Calculated properties

Compound & Symmetry & Case & Functional & Remark & Result \\
\hline
vacant O site near the boundary between SiO$_{2}$ and GaN(1-100) & - & 4.5 Å from interface 1 in a-SiO$_{2}$, coordinated by 2 Si & TASK & one site in one model; not converged with the cell's size; the same calculation in HSE06 missed its lab check & U_eff = E(q+1) + E(q−1) − 2E(q) at q = +1 -1.23 eV \\
otherwise H-covered Si(110) & - & band of the scissor of SiH2 bonded to Ge and Si (one mode per cell) at the reacting site after the step Si2H6(g) → Si2H5* + H* (at two bonded surface atoms (bare Si and bare Ge)), 1.3 nm² cell & r2SCAN+rVV10 & not checked against measurements; the product may have lower forms & surface-normal component of the infrared intensity per cell 8.3 km/mol \\
2H-MoTe2 (P63/mmc) with As on 1% of the Te sites (2.6×10²⁰ cm⁻³) & - & bulk layered crystal, periodic array of neutral dopants, at the undoped r2SCAN+rVV10 lattice, no spin-orbit coupling & r2SCAN on r2SCAN+rVV10 geometries & not checked against measurements & free-hole-to-acceptor ratio p/N$_{A}$ 1 \\
reaction H2* + I* → HI* + H* on Al-terminated θ-CuAl2(001) precovered with 6.8 I per nm² & - & surface cell area 1.46 nm² & rev-vdW-DF2 & this method missed its lab check on clean surfaces' barriers; the surface itself rearranges; the path may rise further; only an estimate, as no saddle converged & activation energy E$_{a}$ (reference: reactants adsorbed separately) 0.61 eV; reverse barrier height, E$_{b}$,rev, from products at infinite separation on the surface 0.50 eV \\
surface reaction CH$_{3}$CHCHC_ads → CH$_{3}$CCHC_ads + H_ads on single-crystal Rh(100) & - & - & rev-vdW-DF2 & - & C-H separation at the saddle point for the dissociating bond 1.51 Å; magnitude of the imaginary vibrational wavenumber at the saddle point, slab kept rigid 756 cm-1; Q$_{ads}$^TS (Bader, net) -0.35 e; zero-point energy contribution to the forward activation barrier -0.15 eV \\
3C-SiC & F-43m & C on Si's site next to N on C's site, 3C polytype, charge +1, C3v symmetry, local vibrational mode: the only one, 2-fold degenerate & PBEsol at r2SCAN's lattice & may lie within the host's longitudinal optical band & vibrational frequency in the harmonic approximation 1011 cm-1 \\
orthorhombic Sb$_{2}$Se$_{3}$ & Pnma & Ti in an interstitial position, chemical potentials referenced to the elemental phases & r2SCAN+rVV10 with HSE06 band edges & a lower state may be missing; not checked against measurements & defect formation energy E^f for a mid-gap Fermi level -1.54 eV; equilibrium charge state for a mid-gap Fermi level 4 e \\
Ga on Al's site near the interface of amorphous Al2O3 on amorphous InGa3Zn2O8 & - & 0.2 Å into the amorphous InGa3Zn2O8 from interface 1, at a site bonded to 5 O, Fermi level at the VBM of amorphous InGa3Zn2O8, against α-Ga and fcc Al & r2SCAN & one site in one model; not checked against measurements & formation energy, charge state 0 3.04 eV \\
•Si≡Si3 defect near the Al$_{2}$O$_{3}$/Si(001) interface & - & 0.5 Å into the Si from interface 2, the lower (001) face of Si against Al2O3, total charge 0, reaction: Si• + NH3 → Si-NH2 + H & r2SCAN+rVV10 & one path at one site in one model; the bonds that change differ from those named; not checked against measurements & apparent activation energy relative to the separated neutral dangling bond and gas-phase NH$_{3}$ 0.28 eV \\
HfN & Fm-3m & vacancy-mediated migration of Y, Hf-site substitutional–vacancy pair, vacancy also on the Hf site & r2SCAN & not checked against measurements & E$_{b}$(solute–vacancy), with E$_{b}$ > 0 for attraction 0.03 eV \\
a single Mo adatom at a close-packed step of Ag(100) & - & - & r2SCAN+rVV10 & this method missed its lab check on metal adatoms; the adatom is metastable, as it's lower once it enters or rearranges the surface & adsorption energy at the step foot, relative to the free atom (negative = bound) -2.569 eV \\
alpha-cristobalite SiO$_{2}$ (101) surface carrying 4.9 × 10¹⁴ single silanols/cm² & - & band of the Si-O stretch of OH bonded to Si (mixed with the bend of OH bonded to Si; motion of the slab's own bonds; 6 modes per cell) at the reacting site before the step O-H* + SiMe3(NEt2) → O-SiMe2(NEt2)* + CH4, cell area 1.6 nm² & r2SCAN+rVV10 & - & mean internuclear distance r of the bonds taking part in the stretch 1.630 Å; Cartesian force constant of the bonded pair projected onto the bond axis 26.3 eV/Å²; fraction of the band's vibrational character from the assigned motion 55 % \\
gaseous NbCl4(NHtBu)⁻ & - & doublet, anion of: (tert-butylamido)tetrachloroniobium & ωB97X-D3(BJ) & - & shortest center-to-ligand Nb-Cl distance 2.356 Å; longest Nb–Cl distance from the central atom to a ligand 2.439 Å; d(Nb–N) 1.941 Å; minimum bond angle θ(Cl–Nb–Cl) 89 deg; largest ∠Cl–Nb–Cl 177 deg; smallest Cl–Nb–N valence angle 85 deg \\
pristine cobalt (0001) substrate & - & C atom (bonded to 3 H and C; 2.7 Å above the adsorbate-free surface's top heavy atom) of intact adsorbed AlEt3, surface coverage 1.19 nm⁻² & r2SCAN ΔSCF on r2SCAN+rVV10 geometries & not checked against measurements; partly dissociated, with a bond stretched by over 18%; at best metastable, as a reacted form is lower & core-level C 1s binding-energy shift (relative to C bonded to 3 H and C in gaseous AlEt3, after adding the adsorbate-free surface's work function) -0.98 eV; initial-state part of the C 1s shift (relative to C bonded to 3 H and C in gaseous AlEt3, after adding the adsorbate-free surface's work function) 1.55 eV; final-state (screening) part of the C 1s shift (relative to C bonded to 3 H and C in gaseous AlEt3, after adding the adsorbate-free surface's work function) -2.53 eV \\
bare monoclinic HfO2(-111) & - & F atom (bonded to Xe, and to Hf of the surface) of intact adsorbed XeF2, coverage 0.76 per nm² & HSE06 ΔSCF on r2SCAN+rVV10 geometries & not checked against measurements; at best metastable, as a reacted form is lower; less sure, as electrons probably drifted into a level that the hole pulls down & ΔBE(F 1s) vs. F bonded to Xe in XeF$_{2}$(g) -0.27 eV \\
a-InGaO (In:Ga = 1:5) & - & O atom (bonded to 1 In and 2 Ga; 3.03 Å from the defect) at an O vacancy (charge 0; the missing O was bonded to 1 In and 2 Ga; nearest metals Ga at 1.5 Å, Ga at 1.7 Å, In at 2.2 Å, Ga at 3.5 Å and Ga at 3.6 Å) & r2SCAN & not checked against measurements; a learned potential made the glass; with the core hole its sign may differ & O 1s BE shift (initial state only) vs. mean O BE of the defect-free film -0.15 eV; initial-state O 1s core-level shift (CLS) from the same atom's binding energy in the pristine structure 0.19 eV \\
V_O with added N near the a-SiO$_{2}$/a-InGaZnO$_{4}$ interface (model 2) & - & 0.5 Å deep in a-InGaZnO$_{4}$, measured from interface 1 & HSE06 & one site in one model; the glass itself may hold the carrier; includes a wider rearrangement of the stack; an unsure charge correction; this method missed its lab check & defect level (+4/0) above E$_{V}$ of a-InGaZnO$_{4}$ 1.72 eV \\
first intermediate in the aqueous cleavage of the Si-O bond of Si(OH)3-OGe(OH)3 (a cluster model of SiGe's oxide) by HF with H3PO4 & - & 3 further explicit waters, etchant at 1 mol/L, its parts already together, associative path; at this point: adduct & ωB97M-V/SMD//B3LYP-D4 & - & WBI(Si–O_leaving) 0.51; q$_{IAO}$(central Si) 1.92 e; net atomic charge of the leaving O from IAO population analysis -0.95 e; WBI of the newly formed Si–F bond 0.50 \\
calcium-doped tetragonal ZrO$_{2}$ (space group P42/nmc) with Ca on 6.25% of its cation sites and compensating vacancies on 3.12% of its O sites & - & epitaxially strained to the (001) plane of the polar phase at +2% biaxial strain, in its own lowest-energy orientation, single Zr$_{30}$Ca$_{2}$O$_{62}$ SQS & r2SCAN+rVV10 & not checked against measurements; the tetragonal cell is distorted, and is tetragonal only on average & pseudocubic lattice parameter, shortest axis 5.075 Å; middle pseudocubic lattice parameter 5.193 Å; longest pseudocubic lattice constant 5.325 Å \\
BN & F-43m & Mn on B's site, charge 0, spin 2, about D2d symmetry, nucleus: B with 4 N at 1.55 to 1.57 Å, 4.44 Å from the atom with the most spin, mean of 12 alike & r2SCAN on HSE06 geometries & the ground state is unsure; in a test radical the isotropic part was over 25% off the all-electron value & isotropic hyperfine parameter a for ¹¹B 0.03 MHz; A$_{dip}$(¹¹B) (A∥ = A$_{iso}$ + 2A_dip) 0.28 MHz \\
ZrO$_{2}$(-111) (monoclinic, hydroxylated, bridging OH at 4.5 nm⁻²) & - & C atom (bonded to 3 H and N; C-N 1.46 Å; one of 7 alike) of intact adsorbed Zr(NMe2)4, surface coverage 0.75 nm⁻² & PBEsol ΔSCF on r2SCAN+rVV10 geometries & not checked against measurements; a bond of the surface opens & carbon 1s core-level binding-energy shift relative to gas-phase TDMAZ C bonded to 3 H and N, averaged over 8 atoms -1.04 eV \\
gaseous GeCl2(NHMe2) & - & name: dichloro(dimethylamine)germanium & binary-encounter-Bethe (BEB) theory on G0W0 levels//ωB97X-D3(BJ) & not checked against measurements & electron kinetic energy at the ionisation cross-section peak (E$_{peak}$) 67 eV \\
amorphous phase of In-Ga-Zn-O with 2:3:1 cation stoichiometry & - & In atom (bonded to 6 O at 2.01 to 2.59 Å), pristine, quenched model 8 & r2SCAN & such values missed their lab check, which had only other elements; a learned potential made the glass & ¹¹⁵In NMR quadrupolar coupling parameter C_Q -254 MHz; η$_{Q}$ 0.80 \\
wurtzite AlN & P63mc & Zr on Al's site next to interstitial N, charge +1, spin 1/2, about C1 symmetry, nucleus: N with 1 N at 1.34 Å, 2 Al at 1.87 to 1.91 Å and 1 Zr at 2.16 Å, part of the defect, 1.34 Å from the atom with the most spin & DD-PBE0 on HSE06 geometries & the sign means little, as η is near 1 & e²Qq/h (¹⁴N) -3.06 MHz \\